DFT results

Crystal & Symmetry & System & Theory & Formation enthalpy [eV per atom] & measured \\
\hline
rhombohedral ScZrFe$_3$Ru & R3m & - & DFT-PBEsol & -0.32 & - \\
rhombohedral Cu$_7$MgRh$_6$O$_{14}$ & R$\bar{3}$ & - & DFT-r2SCAN & -0.96 & - \\
CoV2O4 & I41/amd & - & r2SCAN+U & -2.21 & - \\
BiPtAlSe4 & C2/m & - & r2SCAN+rVV10 & -0.59 & - \\
monoclinic CoZr$_3$S$_6$ & Pc & - & DFT-r2SCAN & -1.58 & - \\
triclinic PbBi$_2$MgO$_8$ & P$\bar{1}$ & - & DFT-r2SCAN & -1.26 & - \\
Cu3Zn2O5 & P-4m2 & - & DFT-r2SCAN & -1.08 & - \\
Cu3P2 & P21/c & no spin & r2SCAN+rVV10 & 0.02 & - \\
cotunnite-type zirconia & - & - & DFT-PBEsol & -3.45 & ZrO2 (phase not stated): formation enthalpy = -1098 kJ/mol (298.15 K) \\
hexagonal Co$_2$NiCu$_3$As$_3$ & P6$_3$/mmc & - & r2SCAN+rVV10 & 0.09 & - \\
GaHfSbO6 & P212121 & - & r2SCAN+rVV10 & -2.51 & - \\
tetragonal ScAgSn & P4/nmm & no spin & DFT-r2SCAN & -0.48 & - \\
monoclinic CaBi$_2$SiO$_6$ & P2$_1$/c & - & DFT-r2SCAN & -2.28 & - \\
hexagonal TiSi$_2$N$_4$ & P6$_3$mc & - & DFT-r2SCAN & -1.32 & - \\
trigonal FeAlSb & P3m1 & - & r2SCAN+rVV10 & 0.03 & - \\
monoclinic Bi$_2$GaSnTe$_6$ & C2/m & - & r2SCAN+rVV10 & -0.25 & - \\
Y2Cr2C3 & C2/m & - & DFT-r2SCAN & -0.32 & - \\
NiSnTe & P213 & - & DFT-r2SCAN & -0.21 & - \\
rhombohedral Si$_8$C$_7$ONH & R3m & - & DFT-r2SCAN & -0.57 & - \\
monoclinic Mg$_2$Sc$_2$O$_5$ & P2/m & - & DFT-r2SCAN & -3.40 & - \\
monoclinic BiNbSe$_4$ & P2/c & - & r2SCAN+rVV10 & -0.58 & - \\
Y2Be2ZrO7 & C2/c & - & DFT-r2SCAN & -3.37 & - \\
orthorhombic SrAgNbO$_4$ & Cmcm & - & DFT-r2SCAN & -2.46 & - \\
hexagonal Sc$_2$AlN$_3$ & P6$_3$/mmc & - & DFT-r2SCAN & -1.76 & - \\